r2SCAN gives NaZnScF6 in P42nm a density of 3.57 g/cm3. r2SCAN gives EuAlSi in P6_3/mmc, hexagonal a shear modulus of 49 GPa and a Young's modulus of elasticity of 117 GPa.